{"formula": "ZrHfSe4", "sg": "P2/m", "xc": "r2SCAN+rVV10", "shear elastic modulus [GPa]": 24, "tensile modulus [GPa]": 59}
{"formula": "Ruddlesden-Popper Al2La2SrO7", "xc": "r2SCAN meta-GGA", "shear elastic modulus [GPa]": 97, "tensile modulus [GPa]": 247, "measured": "shear modulus = 100 GPa"}
{"formula": "WScB2", "sg": "Cmcm", "xc": "r2SCAN meta-GGA", "shear elastic modulus [GPa]": 126, "tensile modulus [GPa]": 311}
{"formula": "W11OsAl8O48", "sg": "P1", "xc": "r2SCAN meta-GGA", "shear elastic modulus [GPa]": 39, "tensile modulus [GPa]": 90}
{"formula": "LiAs3O8", "sg": "C2/m", "xc": "r2SCAN+rVV10", "shear elastic modulus [GPa]": 131, "tensile modulus [GPa]": 319}
{"formula": "PtFe4Zn11I32", "sg": "P1", "xc": "r2SCAN+rVV10", "shear elastic modulus [GPa]": 5, "tensile modulus [GPa]": 13}
{"formula": "Bi3Ti3LaKSb2", "sg": "C2/m", "xc": "r2SCAN+rVV10", "shear elastic modulus [GPa]": 18, "tensile modulus [GPa]": 47}
{"formula": "Bi3SeS3", "sg": "P21/m", "xc": "r2SCAN+rVV10", "shear elastic modulus [GPa]": 15, "tensile modulus [GPa]": 40}
{"formula": "PtCu2I3", "sg": "Imm2", "xc": "r2SCAN meta-GGA", "shear elastic modulus [GPa]": 14, "tensile modulus [GPa]": 38}
{"formula": "Sb4Si3O12", "sg": "I-43d", "xc": "r2SCAN+rVV10", "shear elastic modulus [GPa]": 51, "tensile modulus [GPa]": 112}
{"formula": "rock-salt hafnium mononitride", "sg": "Fm-3m", "xc": "r2SCAN+rVV10", "shear elastic modulus [GPa]": 169, "tensile modulus [GPa]": 425, "measured": "shear modulus = 141 GPa (isotropic average), Young's modulus = 464 GPa (NaCl type)"}
{"formula": "SnHgCs2S4", "sg": "C2/c", "xc": "r2SCAN+rVV10", "shear elastic modulus [GPa]": 10, "tensile modulus [GPa]": 26}